At the PBEsol level, GeI₃Tl (#160) shows an electron effective mass of 0.16 m_0.
At the PBEsol level, C₄HfSi₃ (#156) shows an electron effective mass of 0.42 m_0.
At the PBE level, Ba₂O₆ScTa (#123) (remark: doubtful) shows an electron effective mass of 0.45 m_0.
According to PBE, a freestanding sheet of BiGeSbTe₄ (uniaxially strained in-plane by +4%, normal to a shortest lattice vector, remaining dimensions unchanged) has an electron effective mass of 0.13 m_0.
At the r2SCAN level, AlAs₂Ga (#156) shows an electron effective mass of 0.10 m_0.
At the r2SCAN level, YScInN3 (P3m1) shows an electron effective mass of 0.49 m_0.
At the r2SCAN level, HfO₆Pb₂Zr (#123) (remark: doubtful) shows an electron effective mass of 0.29 m_0.
According to PBE, GaN₂Sc (#166) has an electron effective mass of 0.52 m_0.
According to rev-vdW-DF2, Ge₂S₅SbSc (#156) (remark: doubtful) has an electron effective mass of 0.77 m_0.
At the PBEsol level, a freestanding sheet of GaIn₃SSe₃ (isotropic in-plane strain of -1.5%) shows an electron effective mass of 0.22 m_0.
At the PBE level, Al₃O₆Sc (#164) (remark: doubtful) shows an electron effective mass of 1.94 m_0.
According to rVV10, Mo₂SSe₂Te₅W₂ (#8) (biaxially strained by +2.4% in the (100) plane) has an electron effective mass of 0.82 m_0.
At the r2SCAN+D3(BJ) level, PHF2 (P212121) (+2% biaxial strain in the (001) plane, other dimensions held) (remark: doubtful) shows an electron effective mass of 0.83 m_0.
According to PBE, a sheet of MoS2 (+3% uniaxial strain along a shortest lattice vector) has an electron effective mass of 0.43 m_0.
According to TPSS, CdPbSTe (#160) (same cell size and shape as CdHgSTe) has an electron effective mass of 0.46 m_0.
At the r2SCAN level, LuNbO4 (P-4m2) (remark: doubtful) shows an electron effective mass of 0.67 m_0.